Simulation summary

formula  symmetry  case  theory  remark  ΔE_f [eV]
NbW3S8  Pmm2  neutral antisite Nb on the W sublattice (NbW) (site 3 of 3), 24-atom cell, chemical potentials of the pure elements  DFT-LDA  doubtful: it includes the strain energy of another functional's geometry  -0.77
C54 TiSi2  -  neutral antisite Si on the Ti sublattice (SiTi), supercell of 36 atoms, under silicon-rich conditions  rev-vdW-DF2  doubtful: it includes the strain energy of another functional's geometry  2.90
spinel ZnIn2O4  -  neutral Zn vacancy (VZn), 28-atom cell, chemical potentials of the pure elements  DFT (PBE)  -  6.14
PbGe7  P3m1  neutral F in an interstitial position (F_i), supercell of 32 atoms, under germanium-rich conditions  DFT (PBE)  -  -2.27
ScNbC2  R-3m  neutral Sc-on-Nb antisite, 28-atom cell, from the pure elements  DFT (PBEsol)  -  1.33
ScInGa2O6  P-3m1  neutral Sc self-interstitial (Sc_i), 30-atom cell, chemical potentials of the pure elements  DFT (PBEsol)  -  2.96
RbLi6BiO6  R-3m  neutral Li vacancy, 28-atom cell, from the pure elements  MACE-MPA-0 (machine-learned potential)  -  3.58
InGaAlP3  P3m1  neutral P vacancy (VP) (next to 3 Al and 1 Ga), 24-atom cell, chemical potentials of the pure elements  PET-OMat-S (machine-learned potential)  -  3.65
Mg5Ge  R32  neutral Mg vacancy (VMg) (next to 2 Ge and 10 Mg), supercell of 24 atoms, under magnesium-rich conditions  DFT-LDA  doubtful  0.66
wurtzite SiC  -  neutral Si vacancy (VSi), in-plane strain: +1.5% biaxial, plane: (0001), cell size: 36 atoms, μ_C at the C-rich limit  PBE+D3  doubtful: it includes the strain energy of another functional's geometry  6.94
PbSi4C5  R3m  neutral Pb interstitial, 30-atom cell, from the pure elements  PBE+D3  doubtful: it includes the strain energy of another functional's geometry  9.72
W3Ge2Si4  Fmm2  neutral Si vacancy (VSi) (next to 4 Ge, 1 Si and 5 W), 27-atom cell, chemical potentials of the pure elements  MACE-MPA-0 (machine-learned potential)  -  1.43
NbVO4  I41md  neutral Nb vacancy (Vac_Nb), 36-atom cell, chemical potentials of the pure elements  r2SCAN meta-GGA  doubtful: it includes the strain energy of another functional's geometry  5.96
BaZrO3  P4/mmm  neutral O vacancy (VO) (site 2 of 2), biaxially strained by +1.5% in the (001) plane, supercell of 30 atoms, pure-element chemical potentials  SevenNet-0 (machine-learned potential)  -  6.28
wurtzite BP  -  neutral P vacancy (VP), supercell of 36 atoms, under phosphorus-rich conditions  rVV10  doubtful: it includes the strain energy of another functional's geometry  5.48
LuYAl2O6  Imm2  neutral Al vacancy (VAl), 40-atom cell, chemical potentials of the pure elements  DFT (PBE)  -  11.95
GaAl2N3  P-3m1  neutral antisite Al on the N sublattice (AlN) (next to 6 Al), 24-atom cell, chemical potentials of the pure elements  PET-OMat-S (machine-learned potential)  -  13.38
In2GaSb3  P3m1  neutral Li in an interstitial position (Li_i), 24-atom cell, chemical potentials of the pure elements  DFT (PBE)  doubtful: it includes the strain energy of another functional's geometry  -0.11
MgHfOs2C4  P4mm  neutral antisite Hf on the Mg sublattice (HfMg), 32-atom cell, chemical potentials of the pure elements  PET-OMAD-S (machine-learned potential)  -  -2.77
ZrTa4C5  C2/m  neutral Ta vacancy (VTa) (site 1 of 2), 30-atom cell, chemical potentials of the pure elements  DFT (PBE)  -  4.27
CaF2-type CoSi2  -  neutral antisite Si on the Co sublattice (SiCo), supercell of 24 atoms, under cobalt-rich conditions  DFT (PBE)  doubtful: it includes the strain energy of another functional's geometry  3.21
orthorhombic La2Ti2O7  Cmc21  neutral O vacancy (VO) (site 1 of 7), 44-atom cell, chemical potentials of the pure elements  SevenNet-l3i5 (machine-learned potential)  -  4.92
HfSSe  P3m1  neutral S-on-Se antisite, under +1% of biaxial strain in the (0001) plane, 27-atom cell, from the pure elements  DFT (PBE)  doubtful: it includes the strain energy of another functional's geometry  -0.45
Si  I41/amd  neutral H in an interstitial position (H_i), biaxially strained by +1% in the (001) plane, supercell of 32 atoms, pure-element chemical potentials  AM05  doubtful: it includes the strain energy of another functional's geometry  1.38